First-principles data

r²SCAN run on Zr₂InC MAX phase (P6₃/mmc), (101̄0) surface finished: surface formation energy = 1.76 J/m²
r2SCAN+rVV10 run on Li₂Ba₂AgAsTe₂ (P6₃mc), (0001) surface finished: surface formation energy = 0.44 J/m²
r2SCAN+rVV10 run on Pt₂CuAl (I4/mmm), (111) surface finished: surface formation energy = 2.29 J/m²
r2SCAN+rVV10 run on TiTa₃S₆ (Pmma), (001) surface finished: surface formation energy = 1.40 J/m²